Calculated properties

Within DFT (r2SCAN), Hf2TiSe4 (C2/m) is found to have a net magnetic moment μ of 0.00 μB/atom.
Li₂PbPaCl₈ (#2) was studied in r2SCAN+rVV10, where its net magnetic moment μ equals 0.08 μB/atom.
Sc5AlSb2 (I4/mcm) was studied in DFT (r2SCAN), where its net magnetic moment μ equals 0.48 μB/atom.
Within DFT (r2SCAN), Rh2FeGa (P4/mmm) is found to have a net magnetic moment μ of 0.00 μB/atom.
Cu₂TiV₃(PO₄)₆ (#1) was studied in r2SCAN+U, where its net magnetic moment μ equals 0.08 μB/atom.
Sr₃Cu₂Ga₂ (#57) was studied in DFT (r2SCAN), where its net magnetic moment μ equals 0.03 μB/atom.
Rb₃OsO₅ (#63) was studied in DFT (r2SCAN), where its net magnetic moment μ equals 0.00 μB/atom.
Within DFT (r2SCAN), Sr₂La₁₄Cu₅Zn₃O₃₂ (#6) is found to have a net magnetic moment μ of 0.03 μB/atom.
Within DFT (r2SCAN), Co₃GeN (#63) is found to have a net magnetic moment μ of 0.00 μB/atom.
RbK₂GdF₆ (#12) was studied in DFT (r2SCAN), where its net magnetic moment μ equals 0.70 μB/atom.
Within r2SCAN+rVV10, Rb₃PaU₂Se₆ (#12) is found to have a net magnetic moment μ of 0.00 μB/atom.
Within DFT (r2SCAN), SrEuAg₂Te₂F₂ (#99) is found to have a net magnetic moment μ of 0.88 μB/atom.
Within DFT (r2SCAN), La2NiIr4P3 (P-4m2) is found to have a net magnetic moment μ of 0.05 μB/atom.
K₂PuO₄(O₂) (#12) was studied in DFT (r2SCAN), where its net magnetic moment μ equals 0.22 μB/atom.
Within DFT (r2SCAN), Ta₆CrAl (#200) is found to have a net magnetic moment μ of 0.17 μB/atom.
Within r2SCAN+rVV10, Tl₃La₂PuS₆ (#12) is found to have a net magnetic moment μ of 0.00 μB/atom.
Tl₂NpTe₃ (#12) was studied in r2SCAN+rVV10, where its net magnetic moment μ equals 0.00 μB/atom.
Within DFT (r2SCAN), Sc₂Zr (#12) is found to have a net magnetic moment μ of 0.25 μB/atom.
Within r2SCAN+U, Pu₂SiO₅ (#15) is found to have a net magnetic moment μ of 0.00 μB/atom.
Within r2SCAN+rVV10, KLiNp₂Cl₈ (#2) is found to have a net magnetic moment μ of 0.67 μB/atom.
K₂NaNpCl₆ (#14) was studied in r2SCAN+U, where its net magnetic moment μ equals 0.40 μB/atom.
L21 Fe₂VGe was studied in DFT (r2SCAN), where its net magnetic moment μ equals 0.00 μB/atom.
Within r2SCAN+rVV10, La7ZnCl12 (R-3) is found to have a net magnetic moment μ of 0.00 μB/atom.
Ti₃Co₂Ni (#164) was studied in DFT (r2SCAN), where its net magnetic moment μ equals 0.07 μB/atom.
Within DFT (r2SCAN), K₂Pu₃O₈(TeO₃)₂ (#2) is found to have a net magnetic moment μ of 0.29 μB/atom.
Within DFT (r2SCAN), Cu₂CoTi₃S₈ (#166) is found to have a net magnetic moment μ of 0.07 μB/atom.
pyrochlore Hg₂Os₂O₇ was studied in DFT (r2SCAN), where its net magnetic moment μ equals 0.00 μB/atom.
PuP₂O₇ (#205) was studied in DFT (r2SCAN), where its net magnetic moment μ equals 0.40 μB/atom.
Within DFT (r2SCAN), TiCo4Ga5 (P4/mmm) is found to have a net magnetic moment μ of 0.00 μB/atom.
YNb₂Fe₂ (#139) was studied in DFT (r2SCAN), where its net magnetic moment μ equals 0.00 μB/atom.
Ga₂UCl₆ (#14) was studied in r2SCAN+U, where its net magnetic moment μ equals 0.22 μB/atom.
Tl₂CrNpSe₄ (#10) was studied in r2SCAN+rVV10, where its net magnetic moment μ equals 0.88 μB/atom.